[HSE06 + one-dimensional multiphonon theory] diamond cubic Si (space group Fd-3m), C–Sb defect pair (C_Si–Sb_Si), μ_tot(q = +1) = 0 μB, μ_tot(q = 0) = 1 μB (remark: the pair isn't bound at some charges; from an extrapolated curve; near or past the s-wave limit, so it only shows fast capture; such values missed their lab check badly, and real capture can be far faster): electron trapping cross-section at room temperature, direct multiphonon mechanism, trap charge +1 before capture = 4.4e-13 cm², electron trapping cross-section at 150 K, direct multiphonon mechanism, trap charge +1 before capture = 8.1e-13 cm², electron trapping cross-section at 450 K, direct multiphonon mechanism, trap charge +1 before capture = 3e-13 cm², nonradiative electron capture coefficient at room temperature, direct multiphonon emission, for a center initially in charge state +1 = 9.2e-06 cm³/s, local Arrhenius activation energy of the electron-capture cross-section σ_n at about 300 K, trap charge +1 before capture = -0.02 eV
[HSE06 + one-dimensional multiphonon theory] wurtzite GaN, P–vacancy defect pair (P_N–V_Ga), μ_tot(q = -2) = 1 μB, μ_tot(q = -3) = 0 μB (remark: the same atoms are lower as another defect; such values missed their lab check badly, and real capture can be far faster): electron trapping cross-section at room temperature, direct multiphonon mechanism, trap charge -2 before capture = 8.1e-20 cm², electron trapping cross-section at 150 K, direct multiphonon mechanism, trap charge -2 before capture = 1.3e-20 cm², electron trapping cross-section at 450 K, direct multiphonon mechanism, trap charge -2 before capture = 1.7e-19 cm², nonradiative electron capture coefficient at room temperature, direct multiphonon emission, for a center initially in charge state -2 = 2.1e-12 cm³/s, local Arrhenius activation energy of the electron-capture cross-section σ_n at about 300 K, trap charge -2 before capture = 0.05 eV
[r2SCAN + one-dimensional multiphonon theory with HSE06 coupling] alpha-Al2O3 (space group R-3c), Ge on Al's site next to a vacancy of O, net spin 0 μB at charge +1 and 1 μB at charge 0 (remark: other routes probably dominate; depends on where the coupling is taken; such values missed their lab check badly, and real capture can be far faster): electron trapping cross-section at room temperature, direct multiphonon mechanism, trap charge +1 before capture = 1.7e-15 cm²
[r2SCAN + one-dimensional multiphonon theory with HSE06 coupling] 4H-SiC, Sc–C defect pair (Sc_Si–C_i), at the k site of Si, total magnetic moment 0 μ_B for q = +1 and 1 μ_B for q = 0 (remark: from an extrapolated curve; other routes probably dominate; such values missed their lab check badly, and real capture can be far faster): electron trapping cross-section at room temperature, direct multiphonon mechanism, trap charge +1 before capture = 1.5e-16 cm²
[HISS + one-dimensional multiphonon theory with HSE06 coupling] β-Ga2O3 (space group C2/m), F–vacancy defect pair (F_O–V_Ga), Ga site: 4-fold O coordination, mean distance 1.84 Å, O site: 3-fold Ga coordination, mean distance 1.91 Å, net moment 1 μB (q = -1) and 0 μB (q = -2), metastable geometry for q = -1 (remark: the host also self-traps holes; from an extrapolated curve; other routes probably dominate; such values missed their lab check badly, and real capture can be far faster): direct nonradiative multiphonon hole capture cross section at room temperature, initial charge state -2 = 5e-16 cm²
[DD-r2SCAN + one-dimensional multiphonon theory with HSE06 coupling] monoclinic HfO2 (space group P21/c), Sc on Hf's site next to a vacancy of O, on the O site with 4 Hf neighbours at a mean 2.20 Å, net spin 0 μB at charge -1 and 1 μB at charge -2 (remark: the pair isn't bound at some charges; from an extrapolated curve; such values missed their lab check badly, and real capture can be far faster): electron trapping cross-section at room temperature, direct multiphonon mechanism, trap charge -1 before capture = 7.6e-17 cm²